Simulation summary

| crystal | space group | system | lab value | method | result |
|---|---|---|---|---|---|
| C14H22Cl2Cu2N4O2 | P-1 | at 2 GPa | - | r2SCAN+D3(BJ) | min. optical phonon freq. at Γ (imag. as negative) 37.38 cm-1 |
| BeCuGaSe3 | Cc | +1% biaxial strain in the (001) plane | - | DFT (PBEsol) | mean atomic volume 20.1 Å^3/atom |
| KHCl₂ | R-3m, No. 166 | - | - | TM | CBM effective mass 0.52 mₑ |
| alpha-PbO2-type germanium dioxide | Pbcn, No. 60 | -3% biaxial strain in the (010) plane | unstrained GeO2 (rutile, P42/mnm): band gap 4.68 eV | HSE06 hybrid DFT | calculated minimum vertical band gap 4.515 eV; ΔE vs. the undeformed cell 27.40 meV per atom; ⟨σ∥⟩ (tension positive) -15.99 GPa |
| MgHg₂STe₂ | I-4m2, No. 119 | -0.5% biaxial strain in the (110) plane | - | GAM | ΔE vs. the undeformed cell 0.243 meV per atom; ⟨σ∥⟩ (tension positive) -0.183 GPa |
| CeCuHf2N4 | Cmcm | +2.4% biaxial strain in the (001) plane | - | MACE-MPA-0 (machine-learned potential) | ΔE vs. the undeformed cell 16.07 meV per atom; ⟨σ∥⟩ (tension positive) 8.381 GPa |
| Al₃Ir₆Y₂B | P-6m2, No. 187 | - | - | mTASK | density of states within about 0.4 eV of the Fermi energy 0.418 states/eV per atom |
| Al₃Ir₇ | C2/m, No. 12 | +1% biaxial strain in the (010) plane | - | PET-OMat-S (machine-learned potential) | ΔE vs. the undeformed cell 2.821 meV per atom; ⟨σ∥⟩ (tension positive) 3.054 GPa |
| GaInSSe | R3m, No. 160 | +0.8% biaxial strain in the (0001) plane | - | HSE06+D3 | cell length a 3.830 Å; cell length c 49.39 Å; D_calc 4.692 g cm⁻³; nearest-neighbor distance averaged over all atoms 2.498 Å; d_min(Ga–first shell) 2.408 Å; longest Ga–neighbour distance in the first coordination sphere 2.631 Å |
| ZnMn | P4/mmm, No. 123 | on the lattice of MnAl | - | r2SCAN meta-GGA | magnetic moment 1.72 μ_B/atom |
| Mo₂Ru₂Si₃Ge | P4mm, No. 99 | - | - | HSE06 hybrid DFT | calculated VBM–CBM gap 0.00 eV |
| Al₂Ga₂B₃P₇ | R3m, No. 160 | - | - | DFT (PBEsol) | directionally averaged hole effective mass (harmonic mean) 0.337 mₑ |
| Hg₂Mg₂SSe₃ | R3m, No. 160 | - | - | r2SCAN meta-GGA | heat of formation -0.87 eV per atom |
| AlSnMg₆ | P4/mmm, No. 123 | on the lattice of Mg6GaAl | - | SevenNet-l3i5 (machine-learned potential) | compression modulus 51 GPa |
| In3Al2PSb4 | C2 | +3% biaxial strain in the (001) plane | - | evGW@r2SCAN | calculated VBM–CBM gap 0.83 eV |
| Lu₂Pb₂O₅ | P4/mmm, No. 123 | - | - | DFT (PBEsol) | directionally averaged hole effective mass (harmonic mean) 0.465 mₑ |